Computed values

compound	symmetry	functional	result
Hf$_2$Zn$_2$In	Cmmm	r²SCAN	Drude plasma frequency 3.68 eV; v$_F$,rms 5.06 ×10⁵ m/s; product of resistivity and mean free path 19.0 ×10⁻¹⁶ Ω m²; ω$_p$,min 3.39 eV; largest principal value of ω$_p$ 4.08 eV; product of bulk resistivity and mean free path (ρ$_{0λ}$) along the optimal axis 15.6 ×10⁻¹⁶ Ω m²
ScPt$_6$Sb	P4/mmm	r²SCAN	resistivity × MFP, worst axis 29.1 ×10⁻¹⁶ Ω m²
Ti$_2$Cr$_3$Si$_4$	P2$_1$/c	r²SCAN	mean net atomic charge of Ti from Bader analysis 1.33 e; mean net atomic charge of Cr from Bader analysis 0.41 e; mean net atomic charge of Si from Bader analysis -0.97 e
Sr$_2$LaAl$_2$Sb$_4$	C2/m	r²SCAN+rVV10	single-crystal elastic constant C11 74.4 GPa; single-crystal elastic constant C12 20.5 GPa; single-crystal elastic constant C13 19.7 GPa; single-crystal elastic constant C22 65.1 GPa; single-crystal elastic constant C23 36.4 GPa; single-crystal elastic constant C33 65.0 GPa
C$_9$H$_{14}$N$_3$O$_{10}$S$_3$Sm	P$\bar{1}$	r²SCAN+rVV10	single-crystal elastic constant C11 40.7 GPa; single-crystal elastic constant C12 22.0 GPa; single-crystal elastic constant C13 15.5 GPa; single-crystal elastic constant C22 49.9 GPa; single-crystal elastic constant C23 15.3 GPa; single-crystal elastic constant C33 38.8 GPa
C$_{16}$H$_{20}$N$_6$O$_8$Zn	P$\bar{1}$	HSE	computed band gap 3.1 eV
PbTi$_4$(PO$_4$)$_6$	R$\bar{3}$	r²SCAN	m$_e$* 18.00 m_0
NbSb	P213	r²SCAN	Nb 4d orbital occupancy per atom 4.5; occupied Nb 4d band center relative to the Fermi level -2.49 eV; Sb 5s orbital occupancy per atom 1.5; occupied Sb 5s band center relative to the Fermi level -10.45 eV; Sb 5p orbital occupancy per atom 3.3; occupied Sb 5p band center relative to the Fermi level -4.14 eV